Compound & Symmetry & Case & Method & Magnetization M [μ_B/atom] \\
\hline
Co2IrNi & P4/mmm & - & SOGGA11 & 1.1 \\
Sc₃Ag₃VTe₈ & R3̄m, No. 166 & at 6 gigapascals & HSE06 & 0.1 \\
MnRhCl₆ & C2, No. 5 & 120° spin spiral & rev-vdW-DF2 & 0.0 \\
Rh4Ni & R-3m & - & PBEsol & 0.1 \\
Ba₃Ta₂CrO₉ & P3̄m1, No. 164 & - & r2SCAN+rVV10 & 0.1 \\
Ta₂MnCuPt₁₂ & I4/mmm, No. 139 & (001) in-plane biaxial strain of +1% & SCAN+rVV10 & 0.3 \\
NaReF₆ & R3̄m, No. 166 & - & r2SCAN & 0.2 \\
NiCo₂Al₃ & I4/mmm, No. 139 & - & PBEsol & 0.1 \\
Co₅PdNi₂ & R3m, No. 160 & at 15 gigapascals & SOGGA & 1.2 \\
FeZn7 & Fm-3m & - & r2SCAN & 0.3 \\
CrTiBr5 & Immm & - & r2SCAN+rVV10 & 0.7 \\
TaW₆Co & P4/mmm, No. 123 & - & BLYP & 0.2 \\
GdC₂ & C2/c, No. 15 & - & HSE06 & 2.3 \\
RbCrI3 & C2/m & spins alternating (001) planes & HSE06 & 0.0 \\
CoAg & R3̄m, No. 166 & (0001) in-plane biaxial strain of +1.6% & LDA & 0.8 \\
SrMnSn & P4/nmm, No. 129 & at 2 gigapascals & r2SCAN & 0.0 \\